Formula	System	Method	Remark	Result
rutile TiO<sub>2</sub> supercell (8 formula units) containing 1 interstitial H plus 1 Al substituting for Ti	epitaxial (110) film at a biaxial strain of 0%, most stable of the arrangements tested, P1 structure	r2SCAN+rVV10	not checked against measurements	share of O in the valence band edge 0.97; share of Ti in the conduction band edge 0.94; share of O in the conduction band edge 0.06
(001)-oriented TiO<sub>2</sub>/HfO<sub>2</sub> superlattice in the rutile structure	1 and 1 cation planes in turn, stress-free, space group Cmm2	r2SCAN+rVV10	not checked against measurements	share of O in the valence band edge 0.99; share of Ti in the conduction band edge 0.81; share of Hf in the conduction band edge 0.11; share of O in the conduction band edge 0.08
rutile-type TiO<sub>2</sub> with 2 substitutional Al on the Ti sublattice and 1 vacancy on the O sublattice per 16-formula-unit cell	most stable configuration found, (110)-oriented film pseudomorphic on MoO<sub>2</sub>, C2 symmetry	r2SCAN+rVV10	not checked against measurements; the rutile cell can't hold a distortion that may lower it; for one orientation of the dopants	share of O in the valence band edge 0.94; share of Ti in the valence band edge 0.06; share of Ti in the conduction band edge 0.94; share of O in the conduction band edge 0.06
rutile TiO2 with 1 Si for Ti in 8 formula units	(001) film at 0% biaxial strain, space group C2/m	r2SCAN+rVV10	not checked against measurements	share of O in the valence band edge 0.98; share of Ti in the conduction band edge 0.92; share of O in the conduction band edge 0.07